DFT results

fluorinated m-HfO$_{2}$(001) with 7.6 bridging F/nm², surface Hf atom (bonded to 4 O and 2 F, and to O of the adsorbate; 1.1 Å below the adsorbate-free surface's top heavy atom) beside adsorbed atomic O, surface coverage 0.95 nm⁻² / PBEsol ΔSCF on r²SCAN+rVV10 geometries (remark: its lab check passed, but had no case like this; one of several forms of this termination; the surface is metastable, as it has a lower form; its calibration, in a metal, may not carry over; less sure for a transition metal in a compound) / binding energy E$_{b}$ of the hafnium 4f7/2 level with respect to the vacuum level of the surface without adsorbates (calibrated to one measured line) 22.62 eV